- CoNi2Cu (Pmm2): EAM (force field) minimum optical phonon frequency ω_min at the Γ point (imaginary modes negative) 132.1 cm⁻¹
- Ta5Nb (P2/m): PBEsol minimum optical phonon frequency ω_min at the Γ point (imaginary modes negative) 64.31 cm⁻¹
- BaCa₅ (C2/m): SevenNet-l3i5 (machine-learned potential) minimum optical phonon frequency ω_min at the Γ point (imaginary modes negative) 59.99 cm⁻¹
- Fe2SbAsS2 (Pc): PBE minimum optical phonon frequency ω_min at the Γ point (imaginary modes negative) 116.7 cm⁻¹
- CrNi₃ (P6̄m2): PBEsol minimum optical phonon frequency ω_min at the Γ point (imaginary modes negative) 102.6 cm⁻¹
- ZrTiSn₂ (Pmn2₁): PET-MAD-S 1.6 (machine-learned potential) minimum optical phonon frequency ω_min at the Γ point (imaginary modes negative) 60.74 cm⁻¹
- Sn₂SSe₃ (Pc): PET-OMat-S+D3(BJ) (machine-learned potential) minimum optical phonon frequency ω_min at the Γ point (imaginary modes negative) 59.78 cm⁻¹
- Sr2HfTiO6 (I4/m): MACE-MPA-0 (machine-learned potential) minimum optical phonon frequency ω_min at the Γ point (imaginary modes negative) -39.67 cm⁻¹
- ScInAlN3 (P3m1): PET-MAD-S 1.6 (machine-learned potential) minimum optical phonon frequency ω_min at the Γ point (imaginary modes negative) 144.4 cm⁻¹